First-principles data

OH-terminated amorphous HfO₂ (6.7 OH nm⁻²), F atom (bonded to Si, and to Hf of the surface) of intact adsorbed SiF2, 0.84 nm⁻² coverage by PBEsol ΔSCF on r2SCAN+rVV10 geometries (remark: not checked against measurements; one small patch, and a learned potential made the glass) → E_B(F 1s) − E_B(F 1s, F bonded to Si in SiF₂ gas) -2.89 eV